DFT-r2SCAN predicts that Ca2Zn3 [Immm] has a volume of 22.4 Å3/atom.